Simulation summary

Calculations on EtOH/Ag(111) (clean surface) (molecular adsorbate, areal density 0.87 nm⁻²) with vdW-DF2 (remark: the same calculation in r2SCAN+rVV10 missed its lab check) yield an adsorbate binding energy Eb (more negative = stronger binding) of -0.37 eV.

With RPBE//rev-vdW-DF2, we obtain for Al(CH3)2Cl adsorbed on Al/Ni-terminated NiAl(110) precovered with 7.5 CH3 per nm² (0.94 nm² cell) (remark: the same calculation in rev-vdW-DF2 missed its lab check on clean surfaces; an adsorbed state may be short-lived; the layer has a lower arrangement that the search missed) an adsorption energy ΔE_ads (exothermic negative) of 0.25 eV.

With rev-vdW-DF2, we obtain for Ru(CH2CHCH2)2(cod) adsorbed on Ru(0001) precovered with 10.1 H per nm² (1.59 nm² cell, cod: 1,5-cyclooctadiene) (remark: this method missed its lab check on clean surfaces; the search may have missed a lower arrangement of the layer) an adsorption energy ΔE_ads (exothermic negative) of -1.26 eV.

Calculations on C2H6 adsorbed on GaN(0001), with OH on three in four of the top Ga atoms and H2O on the rest (coverage 0.95 per nm², intact) with ωB97M-V//r2SCAN+rVV10 (remark: not checked against measurements; the slab has an unscreened polarization field; the surface is metastable, as it has a lower form) yield an adsorbate binding energy Eb (more negative = stronger binding) of -0.23 eV.

Calculations on adsorbed Mo(CO)6 on fluorinated bixbyite-phase Y2O3(111) with a bridging F density of 3.1 nm⁻² (molecular adsorbate, areal density 0.52 nm⁻²) with ωB97M-V//r2SCAN+rVV10 (remark: not checked against measurements; a bond of the surface opens) yield an adsorbate binding energy Eb (more negative = stronger binding) of -1.09 eV.

With ωB97M-V//r2SCAN+rVV10, we obtain for Zr(NEtMe)4 adsorbed on bare GaAs(110) (molecular adsorbate, areal density 0.55 nm⁻²) (remark: the same calculation in r2SCAN+rVV10 missed its lab check) an adsorbate binding energy Eb (more negative = stronger binding) of -2.26 eV.

Calculations on SiH2Cl2 on the SrO-terminated, hydroxylated tetragonal SrTiO3(001) surface (3.3 nm⁻² OH bridging two Sr atoms, 3.3 nm⁻² lattice OH) (molecular adsorbate, areal density 0.83 nm⁻²) with r2SCAN+rVV10 (remark: not checked against measurements; partly dissociated, with a bond stretched by over 18%; the real surface's reconstruction is left out; the surface is metastable, as it has a lower form; at best metastable, as a reacted form is lower in r2SCAN+rVV10; a bond of the surface opens) yield an adsorbate binding energy Eb (more negative = stronger binding) of -2.62 eV.

Calculations on SiH3Cl on Co/Si-terminated CoSi(100) with preadsorbed acac (2.6 nm⁻²) (1.56 nm² cell, acac: acetylacetonate) with rev-vdW-DF2 (remark: this method missed its lab check on clean surfaces) yield an adsorption energy ΔE_ads (exothermic negative) of -0.49 eV.

With RPBE//rev-vdW-DF2, we obtain for C2H2 on Co/Si-terminated CoSi2(110) (remark: the same calculation in rev-vdW-DF2 missed its lab check) an adsorption energy ΔE_ads (exothermic negative) of -2.01 eV and an E_f (vs. CH4(g), H2(g)) of 2.53 eV.

Calculations on ClF3 adsorbed on amorphous HfO2 with 6.7 F per nm² (molecular adsorbate, areal density 0.84 nm⁻²) with ωB97M-V//r2SCAN+rVV10 (remark: not checked against measurements; partly dissociated, with a bond stretched by over 18%; one small patch, and a learned potential made the glass; the surface is metastable, as it has a lower form; at best metastable, as a reacted form is lower in r2SCAN+rVV10) yield an adsorbate binding energy Eb (more negative = stronger binding) of -0.85 eV.

With HSE06-D3//r2SCAN+rVV10, we obtain for ZrCp(NMe2)3 adsorbed on hydroxylated bixbyite In2O3(111), with 3.4 bridging OH per nm² (molecular adsorbate, areal density 0.56 nm⁻²) (remark: not checked against measurements; a bond of the surface opens) an adsorbate binding energy Eb (more negative = stronger binding) of -1.76 eV.

With optB88-vdW//rev-vdW-DF2, we obtain for SiH4 adsorbed on Mo(321) with an I precoverage of 6.3 nm⁻² (supercell area of 1.11 nm²) (remark: the same calculation in rev-vdW-DF2 missed its lab check on clean surfaces; an adsorbed state may be short-lived; it may split as it lands) an adsorption energy ΔE_ads (exothermic negative) of -0.86 eV.

Calculations on AlMe2(OiPr) adsorbed on W(110), with half a layer of O in threefold hollows (2×1) (molecular adsorbate, areal density 0.88 nm⁻²) with r2SCAN+rVV10 (remark: not checked against measurements; counts from the monomer, though the vapour can be largely dimers; at best metastable, as a reacted form is lower in r2SCAN+rVV10) yield an adsorbate binding energy Eb (more negative = stronger binding) of -2.44 eV.

Calculations on CH3I adsorbed on the ZrAl3(110) surface, D0₂₃ structure, Al-terminated with optB88-vdW//rev-vdW-DF2 (remark: the same calculation in rev-vdW-DF2 missed its lab check) yield an adsorption energy ΔE_ads (exothermic negative) of -0.54 eV and a formation energy referenced to gas-phase CH4, HI and H2 of 0.09 eV.

Calculations on Ir(C2H4)2(acac) adsorbed on Ir(111) precovered with 5.0 C2H5 per nm² (1.61 nm² cell, acac: acetylacetonate) with r2SCAN+rVV10//rev-vdW-DF2 (remark: the same calculation in rev-vdW-DF2 missed its lab check on clean surfaces) yield an adsorption energy ΔE_ads (exothermic negative) of -0.89 eV.

Calculations on CHCCHCO on Al/Ru-terminated RuAl(110) with RPBE//rev-vdW-DF2 (remark: the same calculation in rev-vdW-DF2 missed its lab check) yield an adsorption energy ΔE_ads (exothermic negative) of -2.89 eV and a formation energy referenced to gas-phase CH4, H2O and H2 of 5.92 eV.

Calculations on Ru(EtCp)2 adsorbed on a free monolayer of WS2 (molecular adsorbate, areal density 0.72 nm⁻²) with rev-vdW-DF2//r2SCAN+rVV10 (remark: not checked against measurements) yield an adsorbate binding energy Eb (more negative = stronger binding) of -0.65 eV.

With r2SCAN+rVV10, we obtain for the ZrCl4/anatase TiO2(001) adsorption system with a bare substrate (molecular adsorbate, areal density 0.78 nm⁻²) (remark: not checked against measurements; the real surface's reconstruction is left out; the surface is metastable, as it has a lower form; a bond of the surface opens) an adsorbate binding energy Eb (more negative = stronger binding) of -4.10 eV.

Calculations on CuI adsorbed on θ-CuAl2(101) (Al/Cu-terminated) with optB88-vdW//rev-vdW-DF2 (remark: the same calculation in rev-vdW-DF2 missed its lab check) yield an adsorption energy ΔE_ads (exothermic negative) of -3.23 eV and a formation energy relative to Cu(s), HI(g) and H2(g) of -1.65 eV.

With rev-vdW-DF2, we obtain for the NiCl2 adsorbate on the Ni/Si-terminated NiSi(111) slab with a pre-existing Si adlayer of 2.6 atoms nm⁻² (supercell area of 1.16 nm²) (remark: this method missed its lab check on clean surfaces; it may split as it lands) an adsorption energy ΔE_ads (exothermic negative) of -3.63 eV and a weakening of adsorption relative to the clean surface (positive if weaker) of 0.51 eV.

Calculations on SiH2Cl2 adsorbed on β-Si3N4(10-10) with 4.5 NH2 and 4.5 NH per nm² (coverage 0.76 per nm², intact) with RPBE-D3//r2SCAN+rVV10 (remark: not checked against measurements) yield an adsorbate binding energy Eb (more negative = stronger binding) of -0.80 eV.

With optB88-vdW//rev-vdW-DF2, we obtain for TiCpCl3 adsorbed on Al-terminated γ-TiAl(110) precovered with 3.7 CH3CH(CH2)CH3 per nm² (supercell area of 1.37 nm²) (remark: the same calculation in rev-vdW-DF2 missed its lab check on clean surfaces; the surface itself rearranges; may include a further rebuilding of the surface) an adsorption energy ΔE_ads (exothermic negative) of -0.74 eV.

Calculations on MoF5 on Si-terminated tetragonal MoSi2(112) in the presence of preadsorbed iodine (5.6 × 10¹⁴ atoms/cm²) (supercell area of 1.24 nm²) with RPBE//rev-vdW-DF2 (remark: the same calculation in rev-vdW-DF2 missed its lab check on clean surfaces; the surface itself rearranges; the layer rearranges into a higher form than its reference, and a lower one may exist; the search may have missed a lower arrangement of the layer) yield an adsorption energy ΔE_ads (exothermic negative) of 0.38 eV.

With rev-vdW-DF2//r2SCAN+rVV10, we obtain for N2O/AlN(10-10), clean surface (molecular adsorbate, areal density 1.08 nm⁻²) (remark: not checked against measurements) an adsorbate binding energy Eb (more negative = stronger binding) of -1.64 eV.

With rev-vdW-DF2, we obtain for NH3 adsorbed on Rh(211) with an Cl precoverage of 5.6 nm⁻² (supercell area of 1.07 nm²) (remark: this method missed its lab check on clean surfaces) an adsorption energy ΔE_ads (exothermic negative) of -1.42 eV and a weakening of adsorption relative to the clean surface (positive if weaker) of -0.22 eV.

With r2SCAN+rVV10//rev-vdW-DF2, we obtain for the Al(C2H5)3 adsorbate on the Al/Rh-terminated RhAl(110) slab with a pre-existing Rh adlayer of 15.8 atoms nm⁻² (supercell area of 1.01 nm²) (remark: the same calculation in rev-vdW-DF2 missed its lab check on clean surfaces; an adsorbed state may be short-lived; it may split as it lands) an adsorption energy ΔE_ads (exothermic negative) of -3.54 eV and a weakening of adsorption relative to the clean surface (positive if weaker) of -1.55 eV.

With RPBE-D3//r2SCAN+rVV10, we obtain for HBr on fluorinated monoclinic ZrO2(001) with F_br at 7.5 nm⁻² (molecular adsorbate, areal density 0.93 nm⁻²) (remark: not checked against measurements; at best metastable, as a reacted form is lower in r2SCAN+rVV10) an adsorbate binding energy Eb (more negative = stronger binding) of -0.40 eV.

With HSE06-D3//r2SCAN+rVV10, we obtain for Ti(OiPr)4 adsorbed on hydroxylated wurtzite ZnO(0001), with 5.6 bridging OH per nm² (coverage 0.69 per nm², intact) (remark: not checked against measurements; partly dissociated, with a bond stretched by over 18%; the slab has an unscreened polarization field; a bond of the surface opens) an adsorbate binding energy Eb (more negative = stronger binding) of -2.79 eV.

Calculations on adsorbed CO on Ge(111):H with every surface Ge site bearing one H (molecular adsorbate, areal density 0.80 nm⁻²) with rev-vdW-DF2//r2SCAN+rVV10 (remark: not checked against measurements) yield an adsorbate binding energy Eb (more negative = stronger binding) of -0.07 eV.

With r2SCAN+rVV10//rev-vdW-DF2, we obtain for IrCl(CO)3 adsorbed on silicon-terminated IrSi(011) (lattice axes b < a < c) with a precoverage of 7.6 Si per nm² (supercell area of 1.57 nm²) (remark: the same calculation in rev-vdW-DF2 missed its lab check on clean surfaces; an adsorbed state may be short-lived; it may split as it lands) an adsorption energy ΔE_ads (exothermic negative) of -3.39 eV and a weakening of adsorption relative to the clean surface (positive if weaker) of 0.05 eV.

With RPBE//rev-vdW-DF2, we obtain for Si2Cl6 on NiSi2(111) with Si termination and an Ni precoverage of 15.6 per nm² (supercell area of 1.15 nm²) (remark: the same calculation in rev-vdW-DF2 missed its lab check on clean surfaces) an adsorption energy ΔE_ads (exothermic negative) of 0.51 eV.

Calculations on NH2 adsorbed on bare TaC(100) (coverage 0.78 per nm², intact) with rev-vdW-DF2 (remark: the same calculation in r2SCAN+rVV10 missed its lab check) yield an adsorbate binding energy Eb (more negative = stronger binding) of -3.15 eV.